DFT results

| Crystal | Case | Theory | Remark | Heat of reaction at 298 K (ΔH, negative if exothermic) [kJ mol⁻¹] |
|---|---|---|---|---|
| gas-phase reaction CoCl2(tmeda) + H2O → CoCl(OH)(tmeda) + HCl | tmeda: tetramethylethylenediamine | ωB97M(2)//PBE0-D3(BJ) | not checked against measurements | 98.0 |